formula; space group; method; remark; energy of formation [eV/atom]; expt.
hexagonal BiSe; P6₃/mmc; PET-OMAD-S (machine-learned potential); doubtful: it includes the strain energy of another functional's geometry; -0.17; BiSe (P-3m1): formation enthalpy -48.1 kJ/mol (298.15 K, direct synthesis calorimetry)
Ag2HgSn; F-43m; AM05; -; 0.10; -
rhombohedral Ga₃Al₂As₅; R3m; r2SCAN; -; -0.53; -
cubic BaSrZrHfO₆; F4̄3m; PBEsol; -; -3.37; -
TaMoSb2Cl2; P-6m2; PBE+D3(BJ); -; -0.33; -
hexagonal AlB₂N₃; P6₃/mmc; rev-vdW-DF2; -; 0.08; -
monoclinic InAl₂BN₄; Cm; optB88-vdW; doubtful: it includes the strain energy of another functional's geometry; -0.58; -
rhombohedral As₂Te₂O; R3m; PBE+D3(BJ); -; -0.11; -
rhombohedral CuNbO₃; R3̄c; PBE+D2; doubtful: it includes the strain energy of another functional's geometry; -1.96; -
orthorhombic Pb₂HfTiO₆; Pmm2; LDA; doubtful: it includes the strain energy of another functional's geometry; -2.69; -
orthorhombic RbNiAlF₆; Imma; PBE+U; -; -3.24; -
HfSi2C3; I-4m2; PET-OMat-S (machine-learned potential); -; -0.08; -
tetragonal MoAl₂; I4₁/amd; PBE; -; -0.15; -
tetragonal KNa₂SbI₆; P4/m; r2SCAN; doubtful: it includes the strain energy of another functional's geometry; -1.04; -
trigonal PbSi₂C₂Sn; P3m1; LDA; doubtful: it includes the strain energy of another functional's geometry; 0.47; -
tetragonal Zn₃P₂; -; PBE; doubtful: it includes the strain energy of another functional's geometry; -0.20; formation enthalpy -159 kJ/mol, or -0.3296 eV/atom (298 K, relative to white phosphorus)
hexagonal Li₈SiO₆; P6₃cm; PBEsol; -; -2.23; -
tetragonal Al₄P₂AsSb; P4̄2m; LDA; -; -0.44; -
orthorhombic ScGaO₃; Pnma; MACE-MPA-0 (machine-learned potential); -; -2.79; -
tetragonal Ni₂RhAl₃; P4/mmm; PBE; -; -0.79; -
Sr2BrI3; P3m1; PBE+D3(BJ); -; -2.10; -
monoclinic BaLaBiCl₈; C2; PBEsol; -; -1.98; -
orthorhombic Ba₁₀InAl₁₀Sb; Pmm2; MACE-MPA-0 (machine-learned potential); -; -0.35; -
orthorhombic PdNiGeSi; Pmn2₁; PBEsol; doubtful: it includes the strain energy of another functional's geometry; -0.47; -
orthorhombic Zn₄S₃Se; Cmmm; PET-OMat-S (machine-learned potential); -; -0.46; -
LaY3Mn4O12; P-42m; PBE+U; -; -2.92; -
trigonal ZrTiSe₄; P3̄m1; PBE+D3(BJ); -; -1.21; -
rhombohedral Al₄P₃Sb; R3m; PBE; doubtful: it includes the strain energy of another functional's geometry; -0.45; -
rhombohedral CdRuPAs; R3m; r2SCAN; doubtful: it includes the strain energy of another functional's geometry; 0.01; -
trigonal WMo₅N₆; P3̄m1; PET-OMAD-S (machine-learned potential); -; -0.59; -
tetragonal Ca₂NbSnO₆; P4/mmm; PBEsol; -; -2.49; -
rock-salt ZrC; -; PBEsol; -; -0.94; formation enthalpy -196.65 kJ/mol, or -1.0191 eV/atom (298 K)